When the (0 0 1) face of Pd3AuZn (space group C2/c) (6.8 Å film) is calculated with DFT-PBEsol, the work function φ is 5.25 eV. We ran DFT-HSE06 on NaLiMgZrSe4 (space group P2/m) and found that its V/N is 21.8 A^3/atom. We ran optB86b-vdW on YOs2Si2 (space group I4/mmm) and found that its density of states within about 0.4 eV of the Fermi energy is 0.549 states/eV per atom. We ran vdW-DF2 on a substitutional indium impurity at the tin site (In_Sn) in Ba3LaSn2O9 (space group P-3m1) (1 in 4) and found that its density of states within about 0.4 eV of the Fermi energy is 0.744 states/eV per atom. We ran DFT-r2SCAN on a substitutional antimony impurity at the tin site (Sb_Sn) in Ta5VSn2 (space group P-4m2) (1 in 8) and found that its substitutional energy is -0.41 eV. We ran HSE06+SOC on a substitutional antimony impurity at the tellurium site (Sb_Te) in ordered BaSe0.5Te0.5 (space group R-3m) (1 in 7) and found that its total spin magnetic moment of the cell is 0.998 μB, its maximum local spin moment is 0.417 μB and its largest absolute orbital contribution to an atom's magnetic moment is 0.377 μB. We ran DFT-r2SCAN on Ga substituting for Sn in MgCu2SnTe4 (space group I-42m) (1 in 4) and found that its substitutional energy is -0.39 eV. When Nb2MoAl9 (space group C2/m) is calculated with DFT-HSE06, the density of states within about 0.4 eV of the Fermi energy is 0.116 states/eV per atom, the spin polarisation near the Fermi level is 13.25 % and the maximum local spin moment is 0.560 μB.